We ran PBEsol on monoclinic Cd3 S2 Te4 Zn3 (Cm) (under biaxial strain of +0.5% in the (001) plane) and found that its mean atomic volume is 28 Å³/atom.